First-principles data

compound & space group & method & remark & ΔE$_{f}$ [eV per atom] \\
\hline
rhombohedral cesium magnesium chloride & R-3m, #166 & WC & doubtful: it includes the strain energy of another functional's geometry & -2.03 \\